Computed values

compound, space group, system, method, computed excess of the least direct gap over the band gap with spin-orbit coupling [eV]
AuGaO3, "Pmma, #51", "gap: HSE06, wavelength: 589, thickness: 500", HSE06 (with PBE's spin-orbit coupling added), 0.22
TlAcTe2, R-3m, "gap: HSE06, wavelength: 589, thickness: 500", HSE06 (with PBE's spin-orbit coupling added), 0.37